[PBE] rhombohedral ordered In0.5Ga1.5O3 (space group R3, No. 146): volume = 11 Å^3/atom
[MACE-MPA-0 (machine-learned potential)] YAl2 (space group Fd-3m), Ga substituting for Al, 1 in 16: substitutional energy = -0.1 eV
[r2SCAN+D3(BJ)] ZrTaS2Se2 (space group Pm), sheet, 1 layer (remark: doubtful): workfunction = 5.2 eV
[HSEsol] trigonal GaAlNAs (space group P3m1, No. 156): theoretical band gap = 0.0 eV